Computed values

PbAc2I2 (space group R-3m) / rev-vdW-DF2 / magnetic moment: 0.00 μB per atom
RaBaCuSi (space group Pmmn, orthorhombic), (001)-oriented surface / r²SCAN / surface energy σ: 0.27 J/m2
CuScTe2 (space group I-42d, tetragonal) / HSE / calculated minimum direct energy gap: 2.00 eV
chalcopyrite CuGaS2 (space group I-42d, tetragonal) / HSE / calculated minimum direct energy gap: 2.20 eV; vs observed: band gap = 2.5 eV (chalcopyrite)
Ba2SbH (space group R-3m) / r2SCAN+rVV10 / magnetic moment: 0.00 μB per atom
Mg2Ni2Al (space group I4/mmm, tetragonal) / GGA-PBEsol / atomic volume: 14.5 A^3/atom
ScInF6 (space group R-3, rhombohedral) / r²SCAN / mass density: 3.70 g cm⁻³ / decomposition energy ΔEd (compound minus competing phases): 1 meV/atom / cohesion energy: 4.99 eV per atom
Li2PtCl6 (space group P-31m, trigonal) / r2SCAN+rVV10 / atomic volume: 21.3 A^3/atom
wolframite-type GaTaO4 (space group P2/c), (010) surface / r²SCAN / ionization energy: 7.64 eV
FeGe2 (space group I4/mcm, tetragonal) / GGA-PBE / maximum local moment m_max: 1.49 μB / volume magnetization μ0M: 0.00 T / abs(P(EF)): 0.0 % / ferromagnetic stabilization energy relative to the lowest competing magnetic order: -26 meV per magnetic atom; vs observed: ordered moment = 1 μB (for Fe, 4.2 K, approximate)
Na3ScBr6 (space group R-3, rhombohedral) / r2SCAN+rVV10 / mass density: 3.46 g cm⁻³ / decomposition energy ΔEd (compound minus competing phases): 27 meV/atom / cohesion energy: 3.48 eV per atom
diamond (C), doped with 10^19 cm⁻³ B and 10^18.5 cm⁻³ P, grown at 1300 °C / VASP (PBEsol) / log10 of the free hole concentration p in cm⁻³: 16.85 / acceptor depth: 0.253 eV / supersaturation of the dopant: 2.28 eV